With r2SCAN, we obtain for AuCa6N3Br2 (P-3m1) a calculated bandgap of 1.18 eV.
With r2SCAN, we obtain for W8B6C5 (R-3m) a ΔH_f of -0.25 eV atom⁻¹.
Calculations on U3ScBi2Te3 (P63/mcm) with the free ion's multiplets yield an effective paramagnetic moment μ_eff of the isolated f-electron ion at 300 K of 3.8 μ_B.
Calculations on ScFeSrO4 (Pmn21) with r2SCAN+U+rVV10 yield a ΔH_f of -2.75 eV atom⁻¹.
Calculations on Sm2BaO4 (Cmcm) with r2SCAN (remark: 4f moments left out) yield a magnetization M of 0.00 μB per atom.
With vdW-DF-cx, we obtain for BiBaK (F-43m) a magnetization M of 0.00 μB per atom.
Calculations on PbGaBaH (P3m1) with HSE06 yield a calculated bandgap of 0.00 eV.
Calculations on Co3Sr4O9 (Cm) with r2SCAN+U yield a ΔH_f of -2.17 eV atom⁻¹.
Calculations on CrSc3N4 (Pm-3m) with PBE yield an average volume per atom of 10.8 Å³ per atom.
Calculations on Tl4Sb2Te5 (R-3m) with r2SCAN+rVV10 yield a magnetization M of 0.00 μB per atom.
With PBEsol+U+V, we obtain for PaMnF7 (Imma) (element: Mn) an average U value from linear response theory of 6.69 eV, a metal–ligand Hubbard ⟨V⟩ (LR) of 1.38 eV and a fraction of d character at the top of the valence band in PBEsol+U+V of 49 %.
Calculations on thortveitite-type yttrium pyrosilicate with HSE06 yield a magnetization M of 0.00 μB per atom.
With r2SCAN+U, we obtain for Cr2LiO4 (Pmc21) an average volume per atom of 9.5 Å³ per atom.
Calculations on ordered Na0.5Li0.5CuO2 (Cm) with r2SCAN yield a mass per unit volume of 4.10 g cm⁻³ and an E_coh of 3.90 eV atom⁻¹.
Calculations on La2ZnTiO6 (lanthanum zinc titanate) (R-3) with r2SCAN yield a mass per unit volume of 6.59 g cm⁻³, a ΔE vs. competing phases of 10 meV atom⁻¹ and an E_coh of 6.37 eV atom⁻¹.
Calculations on NiIr4 (I4/mmm) with r2SCAN yield a mass per unit volume of 20.38 g cm⁻³, a ΔE vs. competing phases of 28 meV atom⁻¹, an E_coh of 6.61 eV atom⁻¹ and a DOS at the Fermi level of 1.00 per eV per atom.
Calculations on Th2Li2CAs2 (R-3m) with r2SCAN yield a magnetization M of 0.00 μB per atom.
With HSE06, we obtain for KAlMo2O8 (potassium aluminum molybdate) (P-3m1) an average volume per atom of 16.1 Å³ per atom.
Calculations on Fe3Tl4Cl12 (I4/mmm) with r2SCAN+U+rVV10 yield a mass per unit volume of 4.97 g cm⁻³ and a ΔE vs. competing phases of 11 meV atom⁻¹.
Calculations on MnC2N2 (P-43m) with r2SCAN yield a calculated bandgap of 3.24 eV.
Calculations on Na2HF (Pnma) with PBE yield a magnetization M of 0.00 μB per atom.
With r2SCAN+U, we obtain for WScGdO6 (P2/c) an average volume per atom of 12.1 Å³ per atom.
Calculations on CuGe2O6H (Pmn21) with r2SCAN+rVV10 (remark: the magnetic order is undecided) yield a largest site-resolved magnetic moment of 1.06 μ_B, a spontaneous magnetization of 0.27 T and an E(lowest non-FM order) − E(FM) of 0.0 meV per magnetic atom.
Calculations on SnSeS (P63mc) with G0W0@r2SCAN yield a minimum direct band gap E_g (G0W0 on r2SCAN) of 1.99 eV and a r2SCAN-based G0W0 direct–fundamental gap difference of 0.34 eV.